N12 run on B-type gadolinia, tantalum substituting for gadolinium (site 1 of 3), site fraction 1/12 finished: total spin moment ms of the cell = 75 μB, maximum site-projected spin moment = 6.696 μB
r2SCAN+rVV10 run on BaHAt (space group P4/nmm), neutral Ba interstitial, 24-atom cell finished: total spin moment ms of the cell = 1.995 μB, maximum site-projected spin moment = 0.140 μB
LDA run on Zn2In2S5 (space group R3m), Ga substituting for Zn (site 1 of 2), 1 in 8 (remark: doubtful) finished: total spin moment ms of the cell = 0.329 μB, maximum site-projected spin moment = 0.092 μB
r²SCAN run on TiSi4C5 (space group Cm, no. 8), neutral silicon vacancy (site 4 of 4), 30-atom supercell finished: total spin moment ms of the cell = 2 μB, maximum site-projected spin moment = 0.316 μB
PBEsol+U run on Ag4TeO4S (space group P2_13, no. 198), iron substituting for silver (6-fold site), site fraction 1/16 (remark: doubtful: the moment doesn't fit the electron count, so bands are partly filled on this k-mesh) finished: total spin moment ms of the cell = 3.25 μB, maximum site-projected spin moment = 3.402 μB
rVV10 run on InGa5S6 (space group P3m1), Zn substituting for In, 1 in 4 (remark: doubtful) finished: total spin moment ms of the cell = 0.331 μB, maximum site-projected spin moment = 0.023 μB
rVV10 run on α-lead(II) oxide, iridium substituting for lead, site fraction 1/16 finished: total spin moment ms of the cell = 1.014 μB
M05-2X run on Na3TeH (space group P6_3/mmc, no. 194), arsenic substituting for tellurium, site fraction 1/6 finished: total spin moment ms of the cell = 1 μB, maximum site-projected spin moment = 0.404 μB
r2SCAN+rVV10 run on Mo3VSe4Te4 (space group P3m1, no. 156), neutral tellurium vacancy (site 3 of 4), 36-atom supercell finished: total spin moment ms of the cell = 3.001 μB, maximum site-projected spin moment = 1.118 μB
rVV10 run on Sn4PtS8Se2 (space group Cm, no. 8), phosphorus substituting for selenium (site 2 of 2), site fraction 1/4 (remark: doubtful: the moment doesn't fit the electron count, so bands are partly filled on this k-mesh) finished: total spin moment ms of the cell = 0.889 μB, maximum site-projected spin moment = 0.254 μB
PBEsol run on tungsten(VI) oxide (space group P-42_1m, no. 113), rhenium substituting for tungsten, site fraction 1/8 (remark: doubtful) finished: total spin moment ms of the cell = 0.333 μB, maximum site-projected spin moment = 0.044 μB
HSE06 run on Fe2PtNiN (space group P4/mmm, no. 123), cadmium substituting for nickel, site fraction 1/6 finished: total spin moment ms of the cell = 39.63 μB, maximum site-projected spin moment = 3.257 μB
AM05 run on ordered Ba0.25Sr0.75O (space group Pm-3m, no. 221), arsenic substituting for oxygen (next to 6 Sr), site fraction 1/16 finished: total spin moment ms of the cell = 0.998 μB
PBEsol run on MnPt7 (space group I4/mmm), Fe substituting for Mn, 1 in 4 (remark: doubtful) finished: total spin moment ms of the cell = 0.217 μB
HSE06 run on Cs2ZnPo2 (space group C2/c, no. 15), barium substituting for cesium, site fraction 1/12 (remark: doubtful) finished: total spin moment ms of the cell = 0.500 μB, maximum site-projected spin moment = 0.113 μB
LDA run on Ca2Ta2O7 (space group Fd-3m), Sb substituting for Ca, 1 in 8 (remark: doubtful) finished: total spin moment ms of the cell = 0.408 μB, maximum site-projected spin moment = 0.055 μB